Simulation summary

Within HSE06, ZrNiCuAl (P-3m1, trigonal) is found to have an electronic density of states near the Fermi level (within about 0.4 eV) of 0.387 states/eV per atom.
IrCo3 (Imm2, orthorhombic) was studied in PBEsol, where its electronic density of states near the Fermi level (within about 0.4 eV) equals 1.170 states/eV per atom, its degree of spin polarisation around EF equals -11.05 % and its max. atomic spin moment ms equals 1.658 μB.
Within r2SCAN, Ca2Ga4SnGe (Cmmm, orthorhombic) is found to have an electronic density of states near the Fermi level (within about 0.4 eV) of 0.403 states/eV per atom.
Mg2LiY (P4/mmm, tetragonal) (SL with (m, n) = (4, 4)) was studied in PBEsol, where its electronic density of states near the Fermi level (within about 0.4 eV) equals 0.741 states/eV per atom.
Within r2SCAN, MnPtNi6 (P4/mmm, tetragonal) (SL with (m, n) = (2, 2)) is found to have an electronic density of states near the Fermi level (within about 0.4 eV) of 0.835 states/eV per atom, a degree of spin polarisation around EF of -56.26 %, a max. atomic spin moment ms of 3.665 μB and an orbital moment m_orb of the most strongly magnetic element of 0.013 μB.
HfZrI4Cl2 (Pm) (2 + 2 superlattice) was studied in rev-vdW-DF2 (remark: doubtful), where its electronic density of states near the Fermi level (within about 0.4 eV) equals 0.501 states/eV per atom.
Within MN12-SX, HfPd (P4/nmm, tetragonal) (remark: doubtful: the average over energy may be far from the value at the Fermi level itself, and can even change the other way) is found to have an electronic density of states near the Fermi level (within about 0.4 eV) of 0.614 states/eV per atom.
Within r2SCAN, In (I4/mmm) is found to have an electronic density of states near the Fermi level (within about 0.4 eV) of 0.454 states/eV per atom, an elastic constant C11 of 36.87 GPa, an elastic constant C12 of 45.71 GPa, an elastic constant C13 of 41.11 GPa, an elastic constant C33 of 39.12 GPa and an elastic constant C44 of 2.92 GPa. Experimentally, it has a C11 of 44.5 GPa (single crystal, 293 K), a C12 of 40.1 GPa (body-centered tetragonal, single crystal, 298 K, adiabatic), a C13 of 40.5 GPa (single crystal, 293 K), a C33 of 44.4 GPa (single crystal, 293 K) and a C44 of 6.51 GPa (tetragonal, single crystal, 300 K, adiabatic).
Within r2SCAN, Fe6AlGa (Pmmn, orthorhombic) (SL with (m, n) = (2, 2)) is found to have an electronic density of states near the Fermi level (within about 0.4 eV) of 0.749 states/eV per atom, a degree of spin polarisation around EF of -53.17 % and a max. atomic spin moment ms of 2.514 μB.
PdAg2Se (Cmcm) was studied in WC, where its electronic density of states near the Fermi level (within about 0.4 eV) equals 0.189 states/eV per atom.
ZnCdSb2P2 (Pm, monoclinic) (SL with (m, n) = (1, 1)) was studied in HSE06, where its electronic density of states near the Fermi level (within about 0.4 eV) equals 0.304 states/eV per atom.
Within r2SCAN, PdAu (Fd-3m, cubic) (SL with (m, n) = (2, 2)) is found to have an electronic density of states near the Fermi level (within about 0.4 eV) of 0.645 states/eV per atom.
CoIrAl2 (P4/mmm, tetragonal) (SL with (m, n) = (1, 1)) was studied in AM05 (remark: doubtful: the average over energy may be far from the value at the Fermi level itself, and can even change the other way), where its electronic density of states near the Fermi level (within about 0.4 eV) equals 0.348 states/eV per atom.
Pd4CoNi (P4/nmm, tetragonal) was studied in r2SCAN, where its electronic density of states near the Fermi level (within about 0.4 eV) equals 0.943 states/eV per atom, its degree of spin polarisation around EF equals -70.16 % and its max. atomic spin moment ms equals 2.276 μB.
Within PBEsol, AlTe (Fm-3m, cubic) is found to have an electronic density of states near the Fermi level (within about 0.4 eV) of 0.417 states/eV per atom.
SnSb (Pmma, orthorhombic) (SL with (m, n) = (1, 1)) was studied in PBEsol+D3(BJ), where its electronic density of states near the Fermi level (within about 0.4 eV) equals 0.448 states/eV per atom.
Within vdW-DF3-opt2, VPd2 (Immm) is found to have an electronic density of states near the Fermi level (within about 0.4 eV) of 0.854 states/eV per atom.
PdAuNiSn2 (P3m1, trigonal) was studied in PBEsol, where its electronic density of states near the Fermi level (within about 0.4 eV) equals 0.389 states/eV per atom.
Within r2SCAN, Cu3Ag3In2 (R-3m, rhombohedral) (SL with (m, n) = (2, 2)) is found to have an electronic density of states near the Fermi level (within about 0.4 eV) of 0.291 states/eV per atom.
NbRu3 (P63/mmc, hexagonal) was studied in HSE06, where its electronic density of states near the Fermi level (within about 0.4 eV) equals 0.892 states/eV per atom.
Within PBEsol+SOC, Fe2RuRhPt2 (P4mm, tetragonal) (SL with (m, n) = (1, 1)) (remark: not the ground state) is found to have an electronic density of states near the Fermi level (within about 0.4 eV) of 1.166 states/eV per atom, a max. atomic spin moment ms of 2.630 μB and a highest atom-resolved orbital moment mL in absolute value of 0.062 μB.
Co3Ni3Pt2 (Pmmn, orthorhombic) (SL with (m, n) = (2, 2)) was studied in HSE06, where its electronic density of states near the Fermi level (within about 0.4 eV) equals 0.337 states/eV per atom, its degree of spin polarisation around EF equals -40.39 % and its max. atomic spin moment ms equals 2.218 μB.
Within r2SCAN, Ir2Co2SiGe (P4mm, tetragonal) (SL with (m, n) = (1, 1)) (remark: doubtful: the cells may be in different spin or electronic states, so their differences needn't come from the stated change) is found to have an electronic density of states near the Fermi level (within about 0.4 eV) of 0.683 states/eV per atom.
Within HSE06, Rh3Pt (I4/mmm, tetragonal) is found to have an electronic density of states near the Fermi level (within about 0.4 eV) of 1.049 states/eV per atom.